r2SCAN+rVV10 predicts that the band of the Ge-H stretch of GeH bonded to Ge and two Si (one mode per cell) at the reacting site before the step GeH3* → GeH* + H2(g) (at two bonded surface atoms (Ge-GeH3 and Ge-H)) on otherwise H-covered Si(110) (1.3 nm² cell) has a vibrational frequency in the harmonic approximation of 2059 cm-1, an anharmonic vibrational frequency in the Morse approximation of 1978 cm-1 and a harmonic frequency with H replaced by D of 1465 cm-1.